First-principles data

GGA-PBEsol gives anhydrite (CaSO4) a lowest optical phonon at the zone centre (negative if imaginary) of 59.88 cm⁻¹.
PET-OMAD-S (machine-learned potential) predicts that NbMoB2 in #38 has a lowest optical phonon at the zone centre (negative if imaginary) of 204.3 cm⁻¹.
HSE gives NaO3 in #4 (pressure: 20 GPa) (remark: doubtful: the cell's symmetry or starting geometry may have kept it from a lower structure) a lowest optical phonon at the zone centre (negative if imaginary) of 86.85 cm⁻¹.
BEEF-vdW gives L10 CoPt in P4/mmm (+2.4% uniaxial strain along [110], other dimensions held) a lowest optical phonon at the zone centre (negative if imaginary) of 134.7 cm⁻¹.